* clean Si(001)-2×1 with one C atom at the nearest top-layer site of the same type, not bonded to the site, reaction SiH4(g) → SiH3* + H* (dissociative adsorption) at the two atoms of one dimer (bare Si and bare Si), cell cross-section 2.36 nm² parallel to the surface: r²SCAN+rVV10 ΔE$_{ZPE}$ of the intrinsic activation barrier (adsorbed state → TS) -0.01 eV, ZPE(TS) − ZPE(separated reactants) 0.02 eV, ΔZPE_ads before reaction 0.04 eV, zero-point vibrational contribution to the energy of reaction, with the separated reactants as the zero of energy and the product as the final state 0.06 eV
* H-covered AlN(000-1) surface, reaction Ga(CH3)3(g) + H* → Ga(CH3)2* + CH4(g) (exchange with a surface group; the molecule's C atom bonds to the surface group's H atom, and the rest of the molecule stays on the surface) at a surface N atom, 0.75 ML H coverage, 1.00 nm² surface cell: r²SCAN+rVV10 ΔE$_{ZPE}$ of the intrinsic activation barrier (adsorbed state → TS) -0.14 eV, ZPE(TS) − ZPE(separated reactants) -0.06 eV, ΔZPE_ads before reaction 0.08 eV, difference in zero-point energy between the separated products and the separated reactants (products minus reactants) 0.01 eV